DFT results

compound & space group & system & experiment & functional & remark & result \\
\hline
triclinic CaZn2P2 & #2 & neutral vacancy on the P sublattice, under +1.5% of biaxial strain in the (10-10) plane, 30-atom cell & - & PBEsol & - & mean outward shift of the defect site's first shell of neighbours -0.148 Å; largest shift of a host atom 0.295 Å \\
CdMnSeTe & R3m & (11-20) surface, 6.5 Å film & - & PET-OMat-S (machine-learned potential) & not the ground state & surface energy 0.3 J/m2 \\
tetragonal ordered Hf0.5Zr0.5O2 & #115 & under -1% of biaxial strain in the (001) plane & - & PBEsol & - & lattice constant a 3.533 Å; lattice constant c 5.177 Å \\
2H-MoTe2 & P63/mmc & sheet, 1 layer & - & rev-vdW-DF2 & - & mean distance to the nearest neighbour 2.727 Å; height between the outermost atoms 3.622 Å; lattice constant a 3.532 Å \\
orthorhombic ZrPtSi2 & #51 & neutral Zr-on-Pt antisite, 32-atom cell & - & LDA & - & mean outward shift of the defect site's first shell of neighbours 0.212 Å; largest shift of a host atom 0.969 Å \\
galena (PbS) & Fm-3m & (110) surface, 4.2 Å film & bulk PbS (Fm-3m): band gap = 0.41 eV (bulk) & PBE & - & calculated band gap 1.8 eV \\
trigonal ordered Hf0.5Zr0.5S2 & #164 & - & - & HSE06 & - & calculated widest gap near the Fermi level 1.483 eV; calculated gap between filled and empty levels 1.483 eV \\
HfSiO4 & F-43m & (110) surface, 5.8 Å film & - & PBE & - & mean distance to the nearest neighbour 1.693 Å; distance between the film's outermost nuclei 2.418 Å; shortest distance between two atoms 1.620 Å \\